Calculated properties

DFT (PBEsol) run on stannous oxide, nanosheet, ε = +4% along the shortest lattice translation, zero transverse strain finished: average nearest-neighbour interatomic distance = 2.235 Å, thickness t measured between outermost atomic centres = 2.303 Å, shortest O–neighbor distance in the first coordination shell = 2.235 Å, distance from O to its farthest first-shell neighbor = 2.259 Å
DFT (PBEsol) run on ZrC12 (space group Fm-3m), on the lattice of ZrB12 finished: average nearest-neighbour interatomic distance = 1.564 Å, average distance from the C site to its 5 nearest neighbors = 1.791 Å
DFT (PBEsol) run on AlNi₂Co (space group #166), in the CoCu₂Al lattice finished: average nearest-neighbour interatomic distance = 2.546 Å, average distance from the Ni site to its 12 nearest neighbors = 2.569 Å
r²SCAN+D3(BJ) run on 1T-SnSe2 (space group P-3m1), +5.4% shear strain between [1-100] and [0001] finished: average nearest-neighbour interatomic distance = 2.706 Å, shortest Sn–neighbor distance in the first coordination shell = 2.706 Å, distance from Sn to its farthest first-shell neighbor = 2.725 Å